At the r2SCAN+rVV10 level, the reaction Hf(OtBu)4 → Hf(OtBu)3* + OtBu* (Hf(OtBu)4 = tetrakis(tert-butoxo)hafnium) at a full inhibitor layer of 3-hexyne (bound by hexyne → C6H9* + ½ H2; 2.7 per nm²) on bare copper(111) (in-plane cell area 1.48 nm²) (remark: an unconfirmed saddle) shows a Bader atomic charge of the Cu atom taking part in the reaction, at the transition state of 0.14 e, a Bader atomic charge of the Hf atom taking part in the reaction, at the transition state of 2.57 e and a Bader atomic charge of the O atom taking part in the reaction, at the transition state of -1.16 e.

According to r2SCAN+rVV10, the reaction CoCp(CO)2 → C7H4CoO2* + H* (by C-H scission; CoCp(CO)2 = dicarbonyl(cyclopentadienyl)cobalt) on OH-covered Cu₂O(100) (5.6 bridging OH per nm²), a model for native Cu oxide (in-plane cell area 1.43 nm²) has a Bader atomic charge of the Cu atom taking part in the reaction, at the transition state of 0.52 e, a Bader atomic charge of the O atom taking part in the reaction, at the transition state of -1.17 e, a Bader atomic charge of the C atom taking part in the reaction, at the transition state of -0.36 e and a Bader atomic charge of the H atom taking part in the reaction, at the transition state of 0.41 e.